Simulation summary

- HfTaTiRuO8 in P-1, #2: r²SCAN (remark: doubtful: the cell and its end members may not have kept one structure) energy of mixing from HfTaTi2O8 and HfTaRu2O8 in the C2/m structure -30.25 meV/atom